Calculated properties

NbCo2Zn (Fm-3m) by DFT (r2SCAN) (remark: without LO-TO splitting) -> highest optical phonon frequency at Γ 234 cm-1
Ca3AlN3 (P4/mmm), +2% uniaxial strain along [001] by DFT-PBEsol (remark: without LO-TO splitting) -> highest optical phonon frequency at Γ 938 cm-1
V4CrMo3 (Fmmm) by DFT (r2SCAN) (remark: without LO-TO splitting) -> highest optical phonon frequency at Γ 309 cm-1
ordered In0.6Al0.4P0.6Sb0.4 (R3m), +1.5% shear strain between [11-20] and [0001] by SevenNet-0 (machine-learned potential) (remark: without LO-TO splitting) -> highest optical phonon frequency at Γ 399 cm-1
BaAl4 (I4/mmm) by PET-OMAD-S (machine-learned potential) (remark: without LO-TO splitting) -> highest optical phonon frequency at Γ 324 cm-1
La6LuScO2 (Fm-3m), -1% biaxial strain in the (001) plane by hybrid DFT (HSE06) (remark: without LO-TO splitting) -> highest optical phonon frequency at Γ 311 cm-1
Cs2PbI2At2 (I4/mmm), at 1.5 GPa by DFT-PBEsol (remark: without LO-TO splitting) -> highest optical phonon frequency at Γ 122 cm-1
LaCuS2 (P3m1), +1.5% shear strain between [0001] and [1-100] by hybrid DFT (HSE06) (remark: without LO-TO splitting) -> highest optical phonon frequency at Γ 311 cm-1